Computed values

- Ca-doped tetragonal (P42/nmc) Hf₀.₅Zr₀.₅O₂ with Ca on 6.25% of cation sites and compensating vacancies on 3.12% of O sites, zero pressure, one Hf₁₅Zr₁₅Ca₂O₆₂ SQS: r2SCAN+rVV10 (remark: the tetragonal cell is distorted, and is tetragonal only on average) effective coordination of Ca atoms 6.7, mean bond distance of Ca to its bonded neighbours 2.360 Å, effective coordination of Hf atoms 6.6, mean bond distance of Hf to its bonded neighbours 2.126 Å, effective coordination of Zr atoms 6.8, mean bond distance of Zr to its bonded neighbours 2.158 Å
- RuH(PF₃)₂_ads → Ru(PF₃)₂_ads + H_ads on aluminum-terminated RuAl(100): rev-vdW-DF2 (remark: this method puts whole depositions too far uphill) surface reaction energy ΔE, each adsorbate in its own cell 0.35 eV
- CpH/Mo(111): RPBE//rev-vdW-DF2 (remark: the same calculation in rev-vdW-DF2 missed its lab check on binding energies) ΔG of adsorption at 200 °C and a pressure of 10 Pa, harmonic adsorbate model 0.31 eV, ΔG of adsorption at 300 °C and a pressure of 10 Pa, harmonic adsorbate model 0.59 eV, ΔG of adsorption at 400 °C and a pressure of 10 Pa, harmonic adsorbate model 0.86 eV
- anosovite-type N₅Ta₃, point defect Hᵢ, under the most favourable growth conditions for the dopant, Δμ_H = -0.71 eV relative to the elemental phase: r2SCAN with HSE06 band edges (remark: a lower state may be missing; not checked against measurements) formation energy E_f of the defect with charge +1 for a Fermi level at the top of the valence band -0.84 eV, formation energy E_f of the defect with charge -1 for a Fermi level at the top of the valence band 3.97 eV, defect formation enthalpy with the Fermi energy at midgap 0.30 eV
- amorphous InGaZnO_x (In/Ga/Zn molar ratio 2/1/1), Ga atom (bonded to 4 O; to 5 O without the defect; 2.50 Å from the defect) at an O vacancy (charge +2; the missing O was bonded to 2 In and 2 Ga; nearest metals In at 2.2 Å, In at 2.5 Å, Ga at 2.5 Å, Ga at 2.6 Å and In at 3.0 Å): r²SCAN (remark: not checked against measurements; a learned potential made the glass; includes a lasting rearrangement of the glass; without the cell's charged background, about 0.2 eV higher per unit of positive charge; with the core hole its sign may differ) initial-state Ga 1s core-level shift (CLS) from the mean Ga binding energy in the defect-free film 0.07 eV, Ga 1s binding energy shift in the initial-state approximation, relative to the same atom without the defect 0.16 eV
- Sc-doped wurtzite AlN with Sc on 27.1% of cation sites, zero pressure, one Al₃₅Sc₁₃N₄₈ SQS: HSE06 static relative permittivity εr normal to c at constant strain 8.97, low-frequency dielectric constant for E ∥ c, clamped cell 11.95
- gas-phase reaction MoF6 → MoF5 + F: a collision-limit estimate on ωB97M-V//PBE0-D3(BJ) (remark: not checked against measurements; may be wrong, to judge by measurements) upper-limit estimate of log10(k∞ / s⁻¹) at T = 200 °C -19.4, upper-limit estimate of log10(k∞ / s⁻¹) at T = 300 °C -12.7, upper-limit estimate of log10(k∞ / s⁻¹) at T = 400 °C -8.1
- bixbyite In₂O₃, nearest-neighbor Hᵢ–Al_In pair, charge q = +1, host site In (CN 6, d(In–O) = 2.18 Å): r²SCAN Bader partial charge q on one oxygen atom lying 3.7 Å from the defect center -1.28 e, Bader partial charge q on one oxygen atom lying 3.8 Å from the defect center -1.27 e, Bader partial charge q on one oxygen atom lying 3.9 Å from the defect center -1.28 e, Bader partial charge q on one indium atom lying 4.0 Å from the defect center 1.94 e, Bader partial charge q on one oxygen atom lying 4.3 Å from the defect center -1.28 e